NaInW$_2$O$_8$ [P2/c], (100) slab, half a layer of Na termination above O, from the bulk band edges by hybrid DFT (HSE06) -> EA 0.86 eV
Ba$_2$ZnSbP [P2$_1$/m], (001) slab, Ba termination above Sb, from the bulk band edges by hybrid DFT (HSE06) -> EA 1.47 eV